Formula  Space group  Functional  net spin moment [Bohr magnetons per atom]
SrHf3O6F2  P2/c  r2SCAN+rVV10  0.00